DFT results

With r2SCAN+rVV10, we obtain for a shorted metal-ferroelectric-metal structure of Pca2_1 Hf<sub>0.5</sub>Zr<sub>0.5</sub>O<sub>2</sub>(001) with Ti-terminated TiN(111) as top and bottom electrodes (8 cation planes thick, ordered alloy, at -2% biaxial strain, rock-salt TiN strained to fit the film, abrupt single-domain model, polarization counted from cubic fluorite, at the interface that the polarization points away from) (remark: not checked against measurements) a Zr(film)–Ti(electrode) contacts per unit interface area of 13.1 per nm², a shortest Zr(film)–Ti(electrode) distance of 2.99 Å and an avg. contact length, film Zr to electrode Ti of 3.40 Å.